First-principles data

formula  symmetry  case  method  remark  result
TaxV1−xRu (x = 0.733)  P4/mmm  disordered solid solution  r²SCAN  -  average sphere-integrated spin moment magnitude per V atom 0.33 Bohr magnetons
Sr4Ta2O9  P63/m  strontium self-interstitial  r²SCAN with HSE06 band edges  further charges may be stable  unpaired-electron count n_unp at a net charge of +2 0.00; unpaired-electron count n_unp at a net charge of +1 1; unpaired-electron count n_unp at a net charge of 0 0.00